crystal, system, theory, remark, result
Si(001)-(2×1):Cl surface, "band of the Ge-Cl stretch of Cl bonded to Ge (one mode per cell) at the reacting site before the step H(g) + Cl* → HCl(g) (at a surface Ge atom next to Ge), computational cell 2.4 nm² in area", rev-vdW-DF2, not checked against measurements, IR band intensity per simulation cell (electric field along the surface normal) 7.5 km/mol
α-cristobalite SiO2(101) surface with 4.9 single silanol groups per nm², "band of the rock of NH2 bonded to Hf and N (mixed with the twist of NH2 bonded to Hf and N; one mode per cell) at the reacting site after the step O-HfCl3* + N2H4 → O-HfCl2(NHNH2)* + HCl (earlier: HfCl4 binds at O-H and loses Cl as HCl), computational cell 1.6 nm² in area", PBEsol, "not checked against measurements; the product may have lower forms; rough, from few k-points", "integrated IR absorption intensity per cell, summed over both in-plane polarisations 75 km/mol"